| formula | system | functional | remark | binding energy (positive if bound) relative to interstitial H 4.6 Å into the amorphous Si3N4 (Fermi level at the CBM of GaN) [eV] |
|---|---|---|---|---|
| Si dangling bond with three N back-bonds plus an added H atom near the interface between Si3N4 and GaN(1-100) | distance from interface 2 into the amorphous Si3N4: 5.0 Å | DFT-r2SCAN | one site in one model; a lower structure may be missing; not checked against measurements | 0.61 |